Computed values

SrScSn (P4/nmm, No. 129) by r2SCAN → percentage of solar radiation absorbed by an opaque slab 59 %, luminous transmittance T_lum for a 10 nm thin film 31 %, spectral width of the indefinite-permittivity range 0.00 eV, mean imaginary dielectric constant ε₂ due to interband transitions at wavelengths of 800 to 2500 nm 9.2
Si₇C (P4̄3m, No. 215) by r2SCAN → percentage of solar radiation absorbed by an opaque slab 65 %, luminous transmittance T_lum for a 10 nm thin film 54 %, mean imaginary dielectric constant ε₂ due to interband transitions at wavelengths of 800 to 2500 nm 1.4
ScAgGa₂ (Pnma, No. 62) by r2SCAN → percentage of solar radiation absorbed by an opaque slab 42 %, luminous transmittance T_lum for a 10 nm thin film 14 %, spectral width of the indefinite-permittivity range 0.00 eV, mean imaginary dielectric constant ε₂ due to interband transitions at wavelengths of 800 to 2500 nm 36
Sc₈CoGa₃ (P6₃mc, No. 186) by r2SCAN → percentage of solar radiation absorbed by an opaque slab 45 %, luminous transmittance T_lum for a 10 nm thin film 23 %, spectral width of the indefinite-permittivity range 0.00 eV, mean imaginary dielectric constant ε₂ due to interband transitions at wavelengths of 800 to 2500 nm 35
CuMn₃O₈ (R3̄m, No. 166) by r²SCAN+U+rVV10 → percentage of solar radiation absorbed by an opaque slab 73 %, luminous transmittance T_lum for a 10 nm thin film 66 %, spectral width of the indefinite-permittivity range 0.09 eV, mean imaginary dielectric constant ε₂ due to interband transitions at wavelengths of 800 to 2500 nm 4.0
half-Heusler LiInGe (F-43m) by r2SCAN → percentage of solar radiation absorbed by an opaque slab 52 %, luminous transmittance T_lum for a 10 nm thin film 24 %, mean imaginary dielectric constant ε₂ due to interband transitions at wavelengths of 800 to 2500 nm 9.4
La₄AgGeN (Cmcm, No. 63) by r2SCAN → percentage of solar radiation absorbed by an opaque slab 50 %, luminous transmittance T_lum for a 10 nm thin film 33 %, spectral width of the indefinite-permittivity range 0.00 eV, mean imaginary dielectric constant ε₂ due to interband transitions at wavelengths of 800 to 2500 nm 29
YAuGe (P6̄2m, No. 189) by r2SCAN → percentage of solar radiation absorbed by an opaque slab 48 %, luminous transmittance T_lum for a 10 nm thin film 22 %, spectral width of the indefinite-permittivity range 0.00 eV, mean imaginary dielectric constant ε₂ due to interband transitions at wavelengths of 800 to 2500 nm 23
V2AlSb3 (P-4m2) by r2SCAN → percentage of solar radiation absorbed by an opaque slab 48 %, luminous transmittance T_lum for a 10 nm thin film 18 %, spectral width of the indefinite-permittivity range 0.00 eV, mean imaginary dielectric constant ε₂ due to interband transitions at wavelengths of 800 to 2500 nm 22
SrCaRhP (Amm2, No. 38) by r2SCAN → percentage of solar radiation absorbed by an opaque slab 58 %, luminous transmittance T_lum for a 10 nm thin film 31 %, spectral width of the indefinite-permittivity range 0.00 eV, mean imaginary dielectric constant ε₂ due to interband transitions at wavelengths of 800 to 2500 nm 7.7
LaAs₂P (Pm, No. 6) by r2SCAN → percentage of solar radiation absorbed by an opaque slab 57 %, luminous transmittance T_lum for a 10 nm thin film 30 %, spectral width of the indefinite-permittivity range 0.00 eV, mean imaginary dielectric constant ε₂ due to interband transitions at wavelengths of 800 to 2500 nm 13
Y2NS (R-3m) by r2SCAN → percentage of solar radiation absorbed by an opaque slab 52 %, luminous transmittance T_lum for a 10 nm thin film 78 %, spectral width of the indefinite-permittivity range 0.23 eV, mean imaginary dielectric constant ε₂ due to interband transitions at wavelengths of 800 to 2500 nm 8.6
ScNiP (Pnma, No. 62) by r2SCAN → percentage of solar radiation absorbed by an opaque slab 50 %, luminous transmittance T_lum for a 10 nm thin film 23 %, spectral width of the indefinite-permittivity range 0.00 eV, mean imaginary dielectric constant ε₂ due to interband transitions at wavelengths of 800 to 2500 nm 21
BaMgGe (P4/nmm, No. 129) by r2SCAN → percentage of solar radiation absorbed by an opaque slab 56 %, luminous transmittance T_lum for a 10 nm thin film 20 %, spectral width of the indefinite-permittivity range 0.00 eV, mean imaginary dielectric constant ε₂ due to interband transitions at wavelengths of 800 to 2500 nm 4.9
AlIrO₄ (Cmmm, No. 65) by r2SCAN → percentage of solar radiation absorbed by an opaque slab 70 %, luminous transmittance T_lum for a 10 nm thin film 60 %, spectral width of the indefinite-permittivity range 0.00 eV, mean imaginary dielectric constant ε₂ due to interband transitions at wavelengths of 800 to 2500 nm 10
TiPdSi (Pnma, No. 62) by r2SCAN → percentage of solar radiation absorbed by an opaque slab 43 %, luminous transmittance T_lum for a 10 nm thin film 22 %, spectral width of the indefinite-permittivity range 0.00 eV, mean imaginary dielectric constant ε₂ due to interband transitions at wavelengths of 800 to 2500 nm 40
La₃SbAs₂ (Immm, No. 71) by r²SCAN+rVV10 → percentage of solar radiation absorbed by an opaque slab 64 %, luminous transmittance T_lum for a 10 nm thin film 44 %, spectral width of the indefinite-permittivity range 0.00 eV, mean imaginary dielectric constant ε₂ due to interband transitions at wavelengths of 800 to 2500 nm 10
EuCd₂Sb₂ (P3̄m1, No. 164) by r²SCAN+rVV10 → percentage of solar radiation absorbed by an opaque slab 60 %, luminous transmittance T_lum for a 10 nm thin film 27 %, spectral width of the indefinite-permittivity range 0.00 eV, mean imaginary dielectric constant ε₂ due to interband transitions at wavelengths of 800 to 2500 nm 6.2
CuInSeS (R3m, No. 160) by r2SCAN → percentage of solar radiation absorbed by an opaque slab 75 %, luminous transmittance T_lum for a 10 nm thin film 66 %, spectral width of the indefinite-permittivity range 0.00 eV, mean imaginary dielectric constant ε₂ due to interband transitions at wavelengths of 800 to 2500 nm 3.8
Sr₂CuAuP₂ (P6̄m2, No. 187) by r2SCAN → percentage of solar radiation absorbed by an opaque slab 63 %, luminous transmittance T_lum for a 10 nm thin film 26 %, spectral width of the indefinite-permittivity range 0.00 eV, mean imaginary dielectric constant ε₂ due to interband transitions at wavelengths of 800 to 2500 nm 3.3
Sr₃Fe₂NbO₉ (P3̄m1, No. 164) by r²SCAN+U → percentage of solar radiation absorbed by an opaque slab 80 %, luminous transmittance T_lum for a 10 nm thin film 84 %, spectral width of the indefinite-permittivity range 0.00 eV, mean imaginary dielectric constant ε₂ due to interband transitions at wavelengths of 800 to 2500 nm 5.9
SrInAs (Pnma, No. 62) by r²SCAN+rVV10 → percentage of solar radiation absorbed by an opaque slab 61 %, luminous transmittance T_lum for a 10 nm thin film 27 %, spectral width of the indefinite-permittivity range 0.00 eV, mean imaginary dielectric constant ε₂ due to interband transitions at wavelengths of 800 to 2500 nm 5.8
Sr₃Hg₂Sb₄ (C2/m, No. 12) by r²SCAN+rVV10 → percentage of solar radiation absorbed by an opaque slab 58 %, luminous transmittance T_lum for a 10 nm thin film 25 %, spectral width of the indefinite-permittivity range 0.00 eV, mean imaginary dielectric constant ε₂ due to interband transitions at wavelengths of 800 to 2500 nm 6.6
Cs₂Se₂Cl (C2/m, No. 12) by r²SCAN+rVV10 → percentage of solar radiation absorbed by an opaque slab 78 %, luminous transmittance T_lum for a 10 nm thin film 79 %, spectral width of the indefinite-permittivity range 0.00 eV, mean imaginary dielectric constant ε₂ due to interband transitions at wavelengths of 800 to 2500 nm 7.6
La₂MgIrO₆ (R3̄, No. 148) by r2SCAN → percentage of solar radiation absorbed by an opaque slab 84 %, luminous transmittance T_lum for a 10 nm thin film 89 %, mean imaginary dielectric constant ε₂ due to interband transitions at wavelengths of 800 to 2500 nm 1.8
TlNiAtO₆ (P312, No. 149) by r²SCAN+U → percentage of solar radiation absorbed by an opaque slab 80 %, luminous transmittance T_lum for a 10 nm thin film 69 %, spectral width of the indefinite-permittivity range 0.00 eV, mean imaginary dielectric constant ε₂ due to interband transitions at wavelengths of 800 to 2500 nm 1.6
NaCeAu2P2 (P-3m1) by r2SCAN → percentage of solar radiation absorbed by an opaque slab 59 %, luminous transmittance T_lum for a 10 nm thin film 28 %, spectral width of the indefinite-permittivity range 0.00 eV, mean imaginary dielectric constant ε₂ due to interband transitions at wavelengths of 800 to 2500 nm 8.2
EuZn₂As₂ (P3̄m1, No. 164) by r2SCAN → percentage of solar radiation absorbed by an opaque slab 65 %, luminous transmittance T_lum for a 10 nm thin film 39 %, spectral width of the indefinite-permittivity range 0.00 eV, mean imaginary dielectric constant ε₂ due to interband transitions at wavelengths of 800 to 2500 nm 5.2
SrRuGa₃ (C2/m, No. 12) by r2SCAN → percentage of solar radiation absorbed by an opaque slab 52 %, luminous transmittance T_lum for a 10 nm thin film 22 %, spectral width of the indefinite-permittivity range 0.00 eV, mean imaginary dielectric constant ε₂ due to interband transitions at wavelengths of 800 to 2500 nm 15
In₃O₃N (Ima2, No. 46) by r2SCAN → percentage of solar radiation absorbed by an opaque slab 84 %, luminous transmittance T_lum for a 10 nm thin film 85 %, spectral width of the indefinite-permittivity range 0.00 eV, mean imaginary dielectric constant ε₂ due to interband transitions at wavelengths of 800 to 2500 nm 0.77
orthorhombic TiNiSi by r2SCAN → percentage of solar radiation absorbed by an opaque slab 44 %, luminous transmittance T_lum for a 10 nm thin film 21 %, spectral width of the indefinite-permittivity range 0.00 eV, mean imaginary dielectric constant ε₂ due to interband transitions at wavelengths of 800 to 2500 nm 41
Na₂PdH₂ (I4/mmm, No. 139) by r2SCAN → percentage of solar radiation absorbed by an opaque slab 61 %, luminous transmittance T_lum for a 10 nm thin film 60 %, spectral width of the indefinite-permittivity range 0.17 eV, mean imaginary dielectric constant ε₂ due to interband transitions at wavelengths of 800 to 2500 nm 10